compound  space group  system  theory  remark  result
CoAg₃Cu₂  P3m1  (112̄0) surface plane, thickness t = 8.2 Å  GGA-PBEsol  -  DOS within ~0.2 eV of E_F 0.600 states/eV per atom; electron spin polarization in an energy window around E_F -38.43 %; maximum local spin moment 1.817 μ_B
Cu₂Te  Cmcm  sheet, 1L  r2SCAN+D3(BJ)  -  DOS within ~0.2 eV of E_F 0.472 states/eV per atom
Y3Se2S2  C2/m  -  GGA-PBEsol  -  DOS within ~0.2 eV of E_F 0.248 states/eV per atom
CoPd  -  (0001) film, approximately 8 Å thick, {111} in cubic notation, with platinum replacing the outermost palladium  DFT-LDA  -  DOS within ~0.2 eV of E_F 1.077 states/eV per atom; electron spin polarization in an energy window around E_F -55.81 %; maximum local spin moment 1.744 μ_B
YNbSn  P4/nmm  (100) surface, 8.3 Å film  r2SCAN+rVV10  doubtful  DOS within ~0.2 eV of E_F 0.678 states/eV per atom
RuIrCu  P4/nmm  (001) surface, 10.8 Å film  HSE06 hybrid DFT  -  DOS within ~0.2 eV of E_F 0.796 states/eV per atom
Ni₂SnSb  Pmmn  (1 0 0) surface plane, thickness t = 11.9 Å  DFT-LDA  -  DOS within ~0.2 eV of E_F 0.601 states/eV per atom
Cs₂BiF₆  Fm3̄m  (1 1 1) surface plane, thickness t = 16.1 Å  HSEsol  doubtful: the average over energy may be far from the value at the Fermi level itself, and can even change the other way  DOS within ~0.2 eV of E_F 0.521 states/eV per atom
CuIn  P6/mmm  -  GGA-PBEsol  -  DOS within ~0.2 eV of E_F 0.335 states/eV per atom
V₄WRu  Cmmm  (1 0 0) surface plane, thickness t = 10.5 Å  r2SCAN+SOC  -  DOS within ~0.2 eV of E_F 0.837 states/eV per atom
WCuAl  P3₁12  (0001) surface plane, thickness t = 8.5 Å  r2SCAN+SOC  -  DOS within ~0.2 eV of E_F 0.638 states/eV per atom
IrPdCuGa  F-43m  -  BEEF-vdW  -  DOS within ~0.2 eV of E_F 0.345 states/eV per atom; avg. Fermi velocity v_F 5.741 10⁵ m/s
Dy₂Pd₂Cd  P4/mbm  -  HSE06 hybrid DFT  -  DOS within ~0.2 eV of E_F 0.483 states/eV per atom; electron spin polarization in an energy window around E_F 11.69 %; maximum local spin moment 5.063 μ_B
TaW₂Mo  P4mm  -  HSE06 hybrid DFT  -  DOS within ~0.2 eV of E_F 0.327 states/eV per atom; avg. Fermi velocity v_F 8.298 10⁵ m/s
V₅WRu₄  P4/mmm  (1 1 0) surface plane, thickness t = 8.5 Å  BEEF-vdW  -  DOS within ~0.2 eV of E_F 1.044 states/eV per atom
Hf₂AsP  P6₃/mmc  -  SCAN+rVV10  -  DOS within ~0.2 eV of E_F 0.222 states/eV per atom
MgSc₂Mn  P4/mmm  (1 1 0) surface plane, thickness t = 8.9 Å  DFT-LDA  -  DOS within ~0.2 eV of E_F 1.132 states/eV per atom; electron spin polarization in an energy window around E_F -19.06 %; maximum local spin moment 2.226 μ_B
MgMnAu₂  Fm3̄m  (1 1 0) surface plane, thickness t = 9.0 Å  HSE06 hybrid DFT  doubtful  DOS within ~0.2 eV of E_F 0.356 states/eV per atom
SrMgZn₂  R3̄m  -  TASK  -  DOS within ~0.2 eV of E_F 0.433 states/eV per atom; avg. Fermi velocity v_F 6.416 10⁵ m/s
CrMo₃C₂N₂  P3m1  (112̄0) surface plane, thickness t = 5.6 Å  GGA-PBEsol  -  DOS within ~0.2 eV of E_F 0.647 states/eV per atom; electron spin polarization in an energy window around E_F 1.26 %; maximum local spin moment 0.968 μ_B
MgCo₄Ga₃  R3̄m  (112̄0) surface plane, thickness t = 10.1 Å  HISS  -  DOS within ~0.2 eV of E_F 0.262 states/eV per atom
Ir3Rh  I4/mmm  (100) surface, 7.6 Å film  r2SCAN meta-GGA  -  DOS within ~0.2 eV of E_F 1.516 states/eV per atom
Ti3MoC3  Cmcm  (001) surface, 4.3 Å film  GGA-PBEsol  doubtful  DOS within ~0.2 eV of E_F 0.208 states/eV per atom
Nb4BSi  P4/mcc  (101) surface, 7.6 Å film  GGA-PBEsol  -  DOS within ~0.2 eV of E_F 0.794 states/eV per atom
LaCuRhGe₂  I4̄m2  (1 0 0) surface plane, thickness t = 6.3 Å  GGA-PBEsol  -  DOS within ~0.2 eV of E_F 0.595 states/eV per atom
Zr₂FeIn  P4/mmm  -  r2SCAN meta-GGA  doubtful: it relaxed to a cell whose proportions differ from the given one's by over 8%  DOS within ~0.2 eV of E_F 0.483 states/eV per atom; avg. Fermi velocity v_F 3.309 10⁵ m/s; electron spin polarization in an energy window around E_F 24.37 %; shear modulus (VRH average) 33.01 GPa; Young's modulus E in the Hill approximation 89.81 GPa; C11 161.9 GPa
CaPtAl  Pnma  (1 0 0) surface plane, thickness t = 7.1 Å  WC  -  DOS within ~0.2 eV of E_F 0.711 states/eV per atom
Pd₅Ag₄  I4/mmm  (1 0 0) surface plane, thickness t = 16.8 Å  GGA-PBEsol  -  DOS within ~0.2 eV of E_F 0.683 states/eV per atom
ZrTiSi4  Pmma  (100) surface, 7.2 Å film  GGA-PBEsol  -  DOS within ~0.2 eV of E_F 0.443 states/eV per atom
Y4CTe2  C2/m  -  GGA-PBEsol  doubtful: the average over energy may be far from the value at the Fermi level itself, and can even change the other way  DOS within ~0.2 eV of E_F 0.678 states/eV per atom
SnSeTe  C2/m  (100) surface, 11.6 Å film  GGA-PBEsol  doubtful: the cell's symmetry or starting geometry may have kept it from a lower structure  DOS within ~0.2 eV of E_F 0.442 states/eV per atom
MgPd₃Cu₂  P3̄m1  (101̄0) surface plane, thickness t = 11.1 Å  r2SCAN meta-GGA  -  DOS within ~0.2 eV of E_F 0.255 states/eV per atom